Task: estimate the r2SCAN meta-GGA result for La substituting for Sr in Sr2NiTaO6 (space group I4/m) (1 in 8).
Answer: electronic DOS in a window of about ±0.4 eV centered on the Fermi energy 0.124 states/eV per atom, spin polarization P close to the Fermi level 93.85 %, net spin magnetic moment per cell 5 Bohr magnetons and highest spin moment of any atom 1.157 Bohr magnetons

Q: What does HSE06 hybrid DFT give for substitutional iron on the chromium site (Fe_Cr) in CrV3 (space group P4/mmm) (substituted fraction x = 1/8)?
A: The electronic DOS in a window of about ±0.4 eV centered on the Fermi energy is 0.932 states/eV per atom.

Task: estimate the HISS result for epsilon-tantalum nitride (space group P-62m).
Answer: electronic DOS in a window of about ±0.4 eV centered on the Fermi energy 0.070 states/eV per atom

Task: estimate the vdW-DF2 result for scandium arsenide (space group P6_3/mmc).
Answer: electronic DOS in a window of about ±0.4 eV centered on the Fermi energy 0.162 states/eV per atom

Q: What does r2SCAN meta-GGA give for Hf substituting for Zr in Zr2Pd9Al (space group P4/mmm) (1 in 4)?
A: The electronic DOS in a window of about ±0.4 eV centered on the Fermi energy is 0.304 states/eV per atom.

Q: What does HSE06 hybrid DFT give for Pd substituting for Rh (next to 11 Nb and 3 Rh) in Nb13Rh3 (space group Amm2) (1 in 6)?
A: The electronic DOS in a window of about ±0.4 eV centered on the Fermi energy is 0.652 states/eV per atom.

Task: estimate the r2SCAN meta-GGA result for GaInNSb (space group Pmn2_1).
Answer: electronic DOS in a window of about ±0.4 eV centered on the Fermi energy 0.151 states/eV per atom

Q: What does r2SCAN meta-GGA give for substitutional germanium on the bismuth site (Ge_Bi) in BiBa3O (space group Pm-3m) (substituted fraction x = 1/8) (remark: doubtful)?
A: The electronic DOS in a window of about ±0.4 eV centered on the Fermi energy is 0.568 states/eV per atom.